Calculated properties

PBEsol on rescaled r2SCAN geometries run on an extra O atom in amorphous W2N, in one cell, at the highest saddle of the easiest endless path, with nearby atoms W 1.94, W 1.97, W 1.99 Å away, without zero-point energy (remark: not checked against measurements; the glass itself settled at a site, which makes this unsure; a cell of the glass isn't fully settled; the settled glass's own saddles weren't calculated, which makes the barrier unsure; a most stable site has a host atom moved to another place, and a lower one may have been missed; for H in metallic glasses such barriers are mostly above the measured ones; a learned potential made the glass) finished: diffusion barrier = 3.26 eV